Compound  Symmetry  System  Method  Result
scandium(III) sulfide  #70  mobile electrons  HSE06 + SOC  maximum S²σ/τ at room temperature 12 ×10¹⁰ W/(m K² s); maximum S²σ/τ at 600 K 30 ×10¹⁰ W/(m K² s); maximum S²σ/τ at 900 K 47 ×10¹⁰ W/(m K² s)
MgWF6  R-3  -  r2SCAN+U  dω/dP of the highest-frequency phonon -2.9 cm-1/GPa; Gruneisen parameter of the highest phonon mode -0.08; minimum phonon Gruneisen parameter with a low-frequency cutoff of 50 cm-1 -0.4; bulk modulus B 17 GPa
V3OF11  Pc  -  r2SCAN+U+rVV10  calculated nonpolar reference bandgap 0.25 eV
Y3GaS6  Cmc21  -  r2SCAN  mean vibrational wavenumber of the Y sublattice 143 cm⁻¹; mean vibrational wavenumber of the Ga sublattice 183 cm⁻¹; mean vibrational wavenumber of the S sublattice 241 cm⁻¹